{"formula": "diamond cubic Si", "sg": "Fd-3m", "case": "Te on Si's site next to Te on Si's site, charge 0, atom: Te with 6 Si at 2.58 to 3.30 Å and 1 Te at 3.32 Å, part of the defect", "xc": "PBEsol ΔSCF on r2SCAN geometries", "remark": "such values missed their lab check, which had only other elements; one k-point can split like atoms by about 0.3 eV; less sure, as charge may have moved towards the hole", "Te 3d core-level binding energy shift relative to substitutional Te on the Si site in charge state +2 [eV]": -1.93}
{"formula": "zinc-blende AlAs", "sg": "F-43m", "case": "Si on Al's site next to Te on As's site, charge 0, atom: Te with 3 Al at 2.63 to 2.64 Å, part of the defect", "xc": "PBEsol ΔSCF on r2SCAN geometries", "remark": "such values missed their lab check, which had only other elements; one k-point can split like atoms by about 0.3 eV", "Te 3d core-level binding energy shift relative to substitutional Te on the As site in charge state +1 [eV]": -0.85}
{"formula": "beta-Ga2O3", "case": "Te-for-O substitution (TeO), charge +2, on the O site with 3 Ga at 1.84 to 1.94 Å, atom: Te with 1 O at 2.04 Å and 4 Ga at 2.53 to 3.11 Å, part of the defect", "xc": "PBEsol ΔSCF on r2SCAN geometries", "remark": "such values missed their lab check, which had only other elements", "Te 3d core-level binding energy shift relative to substitutional Te on the O site in charge state 0 [eV]": 2.21}